Calculated properties

[r²SCAN] GaRbO2 (I-42d): mean electron mass = 0.37 m_e
[GGA-PBEsol] Ag2GaBTeSe3 (P1): mean distance from Te to its nearest neighbour = 2.283 Å